At the DD-r2SCAN level, substitutional Pd on the Al site in α-Al2O3 (spin-polarized, total moment 2 μB at charge state -1 and 1 μB at charge state -2) (remark: from an extrapolated curve; such barriers missed their lab check, and real ones can be far lower) shows a classical capture barrier from the configuration-coordinate curves (electron capture at charge -1) of 0.50 eV.